Simulation summary

Q: What does DFT-PBEsol give for MgZn3S4 (Pmc21)?
A: The ρ is 3.612 g/cm3, the nearest-neighbor distance averaged over all atoms is 2.333 Å, the cell length a is 3.832 Å, the cell parameter along the b axis is 13.36 Å and the lattice constant c is 6.262 Å.

Q: What does DFT-PBE give for Tm₂Mn₃Sn₅ (Cmc2₁)?
A: The cell length a is 4.379 Å, the cell parameter along the b axis is 26.91 Å and the lattice constant c is 7.368 Å.

Task: estimate the DFT-r2SCAN result for ordered Ga₀.₄Al₀.₆Sb (Imm2) (-2.25% biaxial strain parallel to (100)).
Answer: calculated minimum direct energy gap 1.121 eV

Q: What does DFT-PBE give for Fe₃C (Cmcm) (under 6 GPa pressure)?
A: The density of states N(E) averaged over approximately EF ± 0.2 eV is 0.845 states/eV per atom, the degree of spin polarisation around EF is -10.13 % and the largest local spin magnetic moment μ_spin is 1.796 Bohr magnetons.